DFT results

At the LDA level, MoK2F5 [P4/mmm, #123] (remark: not the ground state; doubtful) shows a hole mass (harmonic mean over directions) of 2.245 m_e. According to r2SCAN+D3(BJ)-ATM, CuAuCs4As2 [C2/m, #12] has a formation energy of -0.53 eV per atom. At the WC level, WPt [Amm2] shows a calculated band gap of 0.00 eV. According to HSE06, RuIr5 [P4/mmm, #123] has a density of states within about 0.2 eV of the Fermi level of 0.702 states/eV per atom. At the r2SCAN level, Cu3SrBaO5 [Amm2, #38] shows a density of 5.843 g/cm³, a mean distance to the nearest neighbour of 2.055 Å, a lattice constant a of 3.667 Å, a lattice constant b of 3.959 Å, a lattice constant c of 19.41 Å and a mean distance from Sr to its 8 nearest neighbours of 2.673 Å. At the PET-OMAD-S (machine-learned potential) level, V3HfC4 [Pm-3m, #221] shows a volume of 9.7 Å³ per atom. At the r2SCAN level, CdLi2GeSe2Te2 [C2, #5] shows a lattice constant a of 13.42 Å, a lattice constant b of 6.050 Å, a lattice constant c of 6.022 Å, a density of 4.596 g/cm³, a mean distance to the nearest neighbour of 2.508 Å and a β of the conventional cell of 115.2 °. At the LDA level, GaCo3Sc2 [R-3m, #166] (-0.5% uniaxial strain along [1-100]) shows a density of states within about 0.2 eV of the Fermi level of 1.139 states/eV per atom, an energy relative to the unstrained cell of 0.319 meV/atom and a uniaxial stress, positive in tension of -1.012 GPa.